Calculated properties

Calculations on Cl_i in tantalum hemicarbide (space group P-3m1) (a further low-energy position, kick-out configuration with Cl in place of C and host C off its regular sites, Cl neighboring 6 Ta and lying 0.01 Å off the closest ideal C site) with r2SCAN yield a partial charge on chlorine from Bader analysis of -1.23 e and a QTAIM atomic basin volume of Cl of 14.3 Å^3. Calculations on H_i defect in amorphous In-Hf oxide, cation ratio In:Hf = 5:1 (structure 4, 155 atoms per cell) with HSE06 (remark: a learned potential made the glass; not checked against measurements; the RPA puts such levels lower in energy) yield a conduction band minimum minus the (+1/-1) transition level from the lowest formation energy over sites in each charge state (only the hydride included for -1) of -0.97 eV and a CTL (+1/-1) depth from the CBM, most stable site at each charge of -0.20 eV. Calculations on Ni-site Co at the Σ11 symmetric tilt grain boundary with (113) boundary plane and [1-10] tilt axis in fluorite NiSi2 (solute coverage of one atom per 0.72 nm²) with r2SCAN (remark: not checked against measurements) yield a ΔE_seg for the lowest-energy segregation site, bulk NiSi2 substitutional reference (negative = attractive) of 0.23 eV. Calculations on gaseous GaO2 (name: gallium dioxide) with binary-encounter-Bethe (BEB) theory on G0W0 levels//ωB97X-D3(BJ) (remark: not checked against measurements) yield an electron energy at the ionization cross section maximum of 94 eV. Calculations on an O atom (bonded to 4 Zn; 2.79 Å from the defect) at an O vacancy with one H 3.1 Å away (charge -1; as H on metal; the missing O was bonded to 1 In, 1 Ga and 2 Zn; the metals nearest to the vacant site are In at 1.7 Å, In at 2.1 Å, Zn at 2.2 Å, Ga at 2.7 Å and Zn at 3.2 Å) in amorphous InGaZnO_x (In/Ga/Zn molar ratio 1/1/2) with LAK on r²SCAN geometries (remark: such values missed their lab check; a learned potential made the glass; metals trap two of the electrons, and in HSE06 such forms are almost never as stable as charge +1; includes a lasting rearrangement of the glass) yield a ¹⁷O quadrupole coupling constant (C_Q) of -1.27 MHz. With r²SCAN-D4/SMD//B3LYP-D4, we obtain for the aqueous cleavage of the Hf-O bond of Hf(OH)3-OY(OH)2(H2O) (a cluster model of doped or mixed HfO2) by F⁻ (3 further explicit waters, etchant at 1 mol/L, a path on which the metal first binds the new group) (remark: this method missed its lab check; includes the metal's uptake of water; the metal may hold too few waters; forms with a further bridge, which can be much lower, were left out) a G_rel of the reactant complex (RC) at 25 °C, with the infinitely separated reactants set to zero of -85.4 kJ/mol, a free energy of the Hf–F bond-forming transition state TS1 relative to the isolated reactants at 25 °C of -52.0 kJ/mol, a free energy at 25 °C of the intermediate with the bond unbroken and a new non-aqua ligand on the metal centre, relative to the isolated reactants of -104.3 kJ/mol, a G(TS2) − G(separated reactants) for the Hf–O bond-breaking step at 25 °C of -58.2 kJ/mol and a relative Gibbs energy of the post-reaction complex (25 °C, separated reactants as zero) of -85.7 kJ/mol. Calculations on an F atom (bonded to Si of the surface) of reacted SF4 (split into F3S (on Ge) and F (on Si)) on Si0.5Ge0.5(100)-(2×1):H with one H per dimer atom (θ = 0.82 nm⁻²) with r²SCAN ΔSCF on r²SCAN+rVV10 geometries (remark: not checked against measurements; one random arrangement of the alloy; other products may be lower) yield a F 1s binding energy shift with respect to the mean F bonded to S in the free SF4 molecule (4 atoms) of -3.67 eV, a F 1s CLS, initial-state component, relative to F bonded to S in SF4(g), 4-atom mean of -1.62 eV and a ΔBE_final(F 1s) vs. F bonded to S in gas-phase SF4, averaged over 4 atoms of this kind of -2.05 eV. Calculations on rutile GeO2 (P42/mnm) with Cl/(Cl+O) = 2.08% (1.5×10²¹ cm⁻³) (periodically doped with neutral impurities, r2SCAN cell parameters from before doping, excluding SOC) with r2SCAN (remark: not checked against measurements) yield a Fermi level relative to the conduction band minimum in the rigid-band model of the undoped host with the same number of electrons of 1.286 eV and a density of states at EF with the host bands unperturbed and EF shifted to give the same electron concentration of 2.3e+21 per eV per cm³. Calculations on a Hf atom (bonded to 7 O at 2.04 to 2.37 Å; 5.3 Å into the amorphous HfO2 from the SiO2/HfO2 interface nearest the channel's lower face) in a stack of HfO2/nitrided SiO2 bilayer on a (001)-oriented silicon substrate with HSE06 (remark: one small model of the interface) yield a hafnium partial atomic charge (IAO scheme, ground state) of 1.56 e. With ωB97M-V/C-PCM//B3LYP-D4, we obtain for the aqueous oxidation of the Cd-Te bond of Cd(OH)(H2O)2-TeH (a cluster model of CdTe) by Br2 (3 further explicit waters, etchant at 1 mol/L, multistep oxidation) (remark: this method missed its lab check; the change with temperature is unreliable; rough, as its top isn't a saddle; the metal has fewer neighbors than in many solids, so may react far more easily than its film; the metal may hold too few waters; ωB97M-V's barriers on metals are below measured ones) a lg(k/s⁻¹) per bond from Eyring theory at 80 °C and c(etchant) = 1 mol/L of 11.2. With r²SCAN with HSE06 band edges, we obtain for In on Al's site in Ga3AlP4 (space group P-43m) (an ordered alloy, in the growth that favours it most, with chemical potentials relative to the elements of 0 eV for In and -0.74 eV for Al) (remark: not checked against measurements) a defect formation energy ΔHD,q (q = 0, EF = EV) of 0.20 eV and a formation energy ΔEf with the Fermi level at the center of the bandgap of 0.20 eV. With PBEsol, we obtain for In at the fcc Cu Σ13 (431)[-111] symmetric tilt boundary (solute coverage of one atom per 0.98 nm²) (remark: only its sign in r2SCAN was checked against measurements) a Δ(2γ_int) per solute atom in the Rice-Wang model, solute in the as-cleaved position (negative = embrittling) of -0.27 eV. With rev-vdW-DF2, we obtain for the fluorine adatom defect on an unsupported 2H-WSe2 monolayer with 4% in-plane biaxial tensile strain (remark: not checked against measurements) a binding energy of the free neutral atom to the sheet (positive if bound) of 1.95 eV. Calculations on an ordered monolayer of the thiol C11H25NS (R-SH → RS* + ½ H2, R = 11-aminoundecyl) on bare (111)-oriented iridium surface (coverage 5.24 molecules nm⁻², 1 per surface cell) with rev-vdW-DF2 (remark: this kind of calculation missed its lab check; such changes were mostly too negative) yield an overlayer-induced change in work function ΔW of -2.67 eV. With r²SCAN on HSE06 geometries, we obtain for a N_O-Zn_Al pair in sapphire (aluminium oxide) (charge 0, spin 1, about C1 symmetry, nucleus: O with 4 Al at 1.85 to 2.01 Å, 2.63 Å from the atom with the most spin) (remark: in a test radical the isotropic part was over 25% off the all-electron value) an isotropic ¹⁷O hyperfine constant A_iso of -5.71 MHz and a ¹⁷O anisotropic hfi parameter (A∥ − a)/2 of -4.64 MHz. Calculations on Ru substituting for Al at the Σ3 (112)[1-10] symmetric tilt grain boundary in L12 Al3Sc (one solute atom per 1.64 nm²) with RPBE (remark: not checked against measurements; the cut leaves faces that lie above the crystal's plain ones) yield a Rice-Wang embrittlement energy per solute atom, signed negative for embrittlers and positive for cohesion enhancers, solute at its lowest-energy site on either fracture surface of -0.20 eV. Calculations on a Si vacancy near the interface of SiO2 on the polar faces of 4H-SiC (model 4) (in 4H-SiC, 1.3 Å from C-face SiO2/4H-SiC(000-1) interface 2, site coordinated by 4 C) with HISS (remark: one site in one model; the defect moves or rebonds away from this site; the same calculation in HSE06 missed its lab check) yield an effective electron correlation energy, U_eff, of the defect in charge state -2 of 0.26 eV and an effective electron correlation energy, U_eff, of the defect in charge state -3 of 0.74 eV. With HSE06 on r²SCAN geometries, we obtain for a Zn atom (with a share of the trapped electrons; neighbours O at 1.94, 2.11 and 2.26 Å; nearest metal Zn at 2.37 Å; 3.62 Å from the defect) at interstitial H (charge -1; as a hydroxyl; nearest metals Ga at 2.3 Å, Zn at 2.4 Å, Ga at 2.6 Å, Ga at 2.7 Å and Zn at 2.8 Å) in amorphous Ga-Zn oxide (Ga:Zn = 1:2) (remark: such values missed their lab check; a learned potential made the glass; it may ionize in a larger cell; metals trap two of the electrons, and in HSE06 such forms are almost never as stable as charge +1) a ⁶⁷Zn quadrupolar coupling constant C_Q of -22.4 MHz and a ηQ of 0.64. With HSE06 on r²SCAN+rVV10 geometries, we obtain for polar orthorhombic (Pca21) Hf0.5Zr0.5O2 with Sc on 12.5% of the cation sites and compensating vacancies on 3.12% of the O sites ((001) film at -2% biaxial strain, one quasi-random Hf14Zr14Sc4O62 cell, uniform polarization reversal with oxygen crossing the cation planes, through Pbcm) (remark: the polar phase is strongly distorted) a computed E_gap (at the transition state) of 4.70 eV. With HSE06 on r²SCAN geometries, we obtain for an O atom (bonded to 3 In and 1 Ga; to 2 In and 1 Ga without the defect; 2.64 Å from the defect) at interstitial H (charge -1; as H on metal; nearest metals In at 1.9 Å, In at 2.0 Å, Zn at 2.7 Å, Ga at 2.9 Å and In at 3.4 Å) in amorphous InGaZnO_x (In/Ga/Zn molar ratio 3/1/1) (remark: such values missed their lab check; a learned potential made the glass; usually not the lowest form at this charge) a ¹⁷O quadrupole coupling constant (C_Q) of -3.40 MHz. With binary-encounter-Bethe (BEB) theory on Hartree-Fock orbitals with an ωB97M-V threshold, we obtain for gaseous NbCl5(thf) (name: pentachloro(tetrahydrofuran)niobium) (remark: not checked against measurements) a total ionisation cross section σ_ion for 100 eV electrons of 28.5 Å², a total ionisation cross section σ_ion for 200 eV electrons of 22.7 Å², a total ionisation cross section σ_ion for 500 eV electrons of 13.3 Å² and a total ionisation cross section σ_ion for 1000 eV electrons of 8.07 Å². Calculations on wurtzite AlN with Zn on 8.33% of the cation sites and Zr on 8.33% of the cation sites ((0001) film at 0% biaxial strain, one quasi-random Al40Zn4Zr4N48 cell, uniform polarization reversal through the layered hexagonal structure) with r2SCAN (remark: the same calculation in r2SCAN+rVV10 missed its lab check; real films switch at far lower fields) yield an ideal coercive field from the steepest point of the switching energy profile, forward of 30.9 MV/cm and a backward intrinsic coercive field (maximum-slope estimate from the switching path) of 31.0 MV/cm. Calculations on loss of one H atom from adsorbed CH3CHC to the surface, forming CH2CHC* and H*, on Si-terminated Mo5Si3(110) with harmonic transition-state theory on optB88-vdW//rev-vdW-DF2 (remark: the same calculation in rev-vdW-DF2 missed its lab check on barriers) yield a log10 of the forward rate constant in s⁻¹ at 200 °C of 2.1, a log10 of the forward rate constant in s⁻¹ at 300 °C of 4.0, a log10 of the forward rate constant in s⁻¹ at 400 °C of 5.3 and a log10 kb (s⁻¹ per site, unit coverages) at 300 °C of 4.1. Calculations on an In_Si-Ni_i pair in diamond cubic silicon (space group Fd-3m) (ground-state configuration in each charge state) with r2SCAN yield a relaxation volume in charge state 0 of 16.8 Å^3, a minimum dE_f/dε over defect orientations for biaxial tensile strain in the (001) plane, charge state 0 of -153 meV/%, a maximum dE_f/dε over defect orientations for biaxial tensile strain in the (001) plane, charge state 0 of -81 meV/%, a rate of change of the formation energy with uniaxial-stress tensile strain along [110], q = 0, lowest value over orientations of -88 meV/% and a highest slope of formation energy vs. tensile strain among defect orientations, uniaxial stress along [110], charge 0 of 12 meV/%. Calculations on a Zn atom (bonded to 3 O and 1 H; to 4 O without the defect; 1.73 Å from the defect) at an O vacancy holding one H (charge +1; as H on metal; the missing O was bonded to 1 In and 2 Zn; nearest metals Zn at 1.7 Å, Zn at 1.9 Å, In at 2.2 Å, Zn at 3.3 Å and Zn at 3.5 Å) in amorphous indium zinc oxide with an atomic In:Zn ratio of 1:1 with HSE06 on r²SCAN geometries (remark: such values missed their lab check; a learned potential made the glass) yield a ⁶⁷Zn quadrupolar coupling constant C_Q of -9.1 MHz. With HSE06, we obtain for a B_Ga-Fe_Ga pair in α-gallium(III) nitride (charge -1, spin 2, about C1 symmetry, nucleus: Ga with 4 N at 1.91 to 1.97 Å, 3.23 Å from the atom with the most spin, mean of 2 alike) a ⁶⁹Ga nuclear quadrupole coupling eQV_zz/h of -12.7 MHz, a quadrupolar asymmetry parameter ηQ of 0.23, an atomic spin population (Voronoi partitioning) of 0.006 electrons, a local s-channel spin population (PAW-sphere projection) of 0.002 electrons, a net p-electron spin within the atom's projector augmented-wave sphere of 0.003 electrons and an atomic d spin population ρd (PAW sphere) of 0.002 electrons. Calculations on the surface reaction CHCHCCH* + O* ⟶ CHCCHC* + OH* on the Rh(100) slab with harmonic transition-state theory on optB88-vdW//rev-vdW-DF2 (remark: the same calculation in rev-vdW-DF2 missed its lab check on barriers) yield a log₁₀(k1/s⁻¹), forward step, per site with θ = 1 for each adsorbed reactant, T = 200 °C of 0.9, a log₁₀(k1/s⁻¹), forward step, per site with θ = 1 for each adsorbed reactant, T = 300 °C of 3.0, a log₁₀(k1/s⁻¹), forward step, per site with θ = 1 for each adsorbed reactant, T = 400 °C of 4.4 and a log10 kb (s⁻¹ per site, unit coverages) at 300 °C of 4.1. With DD-r²SCAN, we obtain for Os_Ti in rutile titania (space group P42/mnm) (net magnetization 2 μB (q = 0), 1 μB (q = -1)) (remark: depends on the cell's size) a (0/−) charge transition level above the VBM of 2.81 eV and a (0/−) charge transition level below the CBM of 0.66 eV. Calculations on a C atom (bonded to 2 H and O, and to Si of the surface) of intact adsorbed HCHO on bare NiSi (010) substrate (Pnma axes, b < a, c) (θ = 0.89 nm⁻²) with RPBE ΔSCF on r²SCAN+rVV10 geometries (remark: its lab check passed, but had no case like this; the thin slab distorts; the surface is metastable, as it has a lower form) yield a binding energy of the C 1s photoemission line (zero at the Fermi level, calibrated using one measured line) of 285.06 eV. Calculations on the etch step (*N)(*O)2Si(NH2) + HF(g) + HF(g) → (*N)(*O)2SiF + HF(g) + NH3(g) (HF replacing NH2, with a second HF as the proton's relay) on amorphous Si2N2O surface bearing 1.7 NH2 groups, 3.4 OH groups and 3.4 NH groups per square nanometer (cleavage of the 1.71 Å bond of the Si initially coordinated by O at 1.63 and 1.64 Å and N at 1.71 and 1.72 Å, cell area 1.18 nm²) with rev-vdW-DF2//r²SCAN+rVV10 (remark: r2SCAN+rVV10 missed its lab check on barriers; a higher saddle may lie on the way; its edge-sharing tetrahedra may be unusually reactive; one patch of a glass that a learned potential made; one site of one small amorphous model; the saddle covers only a later part of the step; the saddle covers only part of the step; the surface is metastable, as it has a lower form) yield a reverse activation barrier with respect to the adsorbed final state of 0.59 eV. With harmonic transition-state theory on rev-vdW-DF2, we obtain for the loss of one F atom from adsorbed SiF3CH3 to the Pt(111) surface, leaving SiF2CH3* and F* (remark: this method missed its lab check on barriers) a log10 of the forward rate constant in s⁻¹ at 200 °C of -0.9, a log10 of the forward rate constant in s⁻¹ at 300 °C of 1.4, a log10 of the forward rate constant in s⁻¹ at 400 °C of 3.0, a log10 kb (s⁻¹ per site, unit coverages) at 300 °C of 11.5 and a base-10 logarithm of the reactive sticking coefficient at 300 °C of -11.7. Calculations on an O atom (bonded to 1 Ga and 3 Zn; 3.52 Å from the defect) at an O vacancy (charge +2; the missing O was bonded to 4 Zn; nearest metals Zn at 1.6 Å, Zn at 1.9 Å, Zn at 2.2 Å, Zn at 2.5 Å and Zn at 3.1 Å) in amorphous gallium zinc oxide with an atomic Ga:Zn ratio of 1:5 with HSE06 on r²SCAN geometries (remark: such values missed their lab check; a learned potential made the glass; includes a lasting rearrangement of the glass) yield a ¹⁷O quadrupole coupling constant (C_Q) of -2.52 MHz.